{"compound": "Ga4Sn3O12", "space_group": "P-1", "method": "r2SCAN+rVV10", "ρ [g cm⁻³]": 6.81, "E_compound − E_competing phases [meV atom⁻¹]": 105, "atomization energy per atom [eV atom⁻¹]": 4.94}
{"compound": "alpha-Si3N4", "method": "DFT (r2SCAN)", "ρ [g cm⁻³]": 3.19, "E_compound − E_competing phases [meV atom⁻¹]": -497, "atomization energy per atom [eV atom⁻¹]": 6.02, "expt.": "density = 3.18 g/cm³ (α, ceramic, sintered), cohesive energy = 3993.2 kJ/mol (α)"}
{"compound": "Fe17O18", "space_group": "P-1", "method": "r2SCAN+U", "ρ [g cm⁻³]": 5.67, "E_compound − E_competing phases [meV atom⁻¹]": 32}
{"compound": "BaSF", "space_group": "Cmce", "method": "DFT (r2SCAN)", "ρ [g cm⁻³]": 4.38, "E_compound − E_competing phases [meV atom⁻¹]": 24, "atomization energy per atom [eV atom⁻¹]": 4.87}
{"compound": "Ba2Cu3O5 (barium copper oxide)", "space_group": "Cmmm", "method": "DFT (r2SCAN)", "ρ [g cm⁻³]": 6.06, "E_compound − E_competing phases [meV atom⁻¹]": 29, "atomization energy per atom [eV atom⁻¹]": 4.61}
{"compound": "ilmenite-type CuVO3", "space_group": "R-3", "method": "DFT (r2SCAN)", "ρ [g cm⁻³]": 5.47, "E_compound − E_competing phases [meV atom⁻¹]": -6, "atomization energy per atom [eV atom⁻¹]": 5.32}
{"compound": "intermetallic TaCo2Al5", "space_group": "I4/mmm", "method": "DFT (r2SCAN)", "ρ [g cm⁻³]": 6.68, "E_compound − E_competing phases [meV atom⁻¹]": 25, "atomization energy per atom [eV atom⁻¹]": 4.85, "electronic density of states at the Fermi level N(E_F) [per eV per atom]": 0.14}
{"compound": "intermetallic MnAl3", "space_group": "I4/mmm", "method": "DFT (r2SCAN)", "ρ [g cm⁻³]": 3.92, "E_compound − E_competing phases [meV atom⁻¹]": 4, "atomization energy per atom [eV atom⁻¹]": 3.72, "electronic density of states at the Fermi level N(E_F) [per eV per atom]": 0.40, "expt.": "MnAl3 (phase not stated): density = 3.896 g/cm³ (X-ray)"}
{"compound": "As2S5", "space_group": "Fdd2", "method": "DFT (r2SCAN)", "ρ [g cm⁻³]": 2.43, "E_compound − E_competing phases [meV atom⁻¹]": 47, "atomization energy per atom [eV atom⁻¹]": 3.00}
{"compound": "NaHgSb", "space_group": "P63mc", "method": "DFT (r2SCAN)", "ρ [g cm⁻³]": 7.30, "E_compound − E_competing phases [meV atom⁻¹]": -36, "atomization energy per atom [eV atom⁻¹]": 1.71, "electronic density of states at the Fermi level N(E_F) [per eV per atom]": 0.04}
{"compound": "SmVSb3 (samarium vanadium antimonide)", "space_group": "Pbcm", "system": "no spin", "method": "DFT (r2SCAN)", "ρ [g cm⁻³]": 7.71, "electronic density of states at the Fermi level N(E_F) [per eV per atom]": 0.53}
{"compound": "intermetallic Hf2CoIn", "space_group": "Fm-3m", "method": "DFT (r2SCAN)", "ρ [g cm⁻³]": 11.71, "E_compound − E_competing phases [meV atom⁻¹]": 171, "atomization energy per atom [eV atom⁻¹]": 5.13, "electronic density of states at the Fermi level N(E_F) [per eV per atom]": 0.11}